Simulation summary

- amorphous gallium zinc oxide with an atomic Ga:Zn ratio of 1:5, Zn atom (bonded to 4 O; 3.53 Å from the defect) at an O vacancy (charge 0; the missing O was bonded to 1 Ga and 2 Zn; nearest metals Ga at 1.5 Å, Zn at 1.5 Å, Zn at 1.8 Å, Ga at 3.1 Å and Zn at 3.2 Å): DFT-r2SCAN (remark: not checked against measurements; a learned potential made the glass; with the core hole its sign may differ) initial-state Zn 1s binding-energy shift (relative to its element's mean in the defect-free film) -0.01 eV, initial-state Zn 1s binding-energy shift (relative to the same atom without the defect) -0.09 eV
- amorphous In-Ga-Zn-O (In:Ga:Zn = 2:1:3), Zn atom (bonded to 4 O; 2.65 Å from the defect) at interstitial H (charge +1; as a hydroxyl; nearest metals Zn at 2.4 Å, In at 2.5 Å, Zn at 2.7 Å, In at 2.7 Å and Ga at 3.0 Å): DFT-r2SCAN (remark: not checked against measurements; a learned potential made the glass; includes a lasting rearrangement of the glass; without the cell's charged background, about 0.2 eV higher per unit of positive charge; with the core hole its sign may differ) initial-state Zn 1s binding-energy shift (relative to its element's mean in the defect-free film) 0.22 eV, initial-state Zn 1s binding-energy shift (relative to the same atom without the defect) 0.08 eV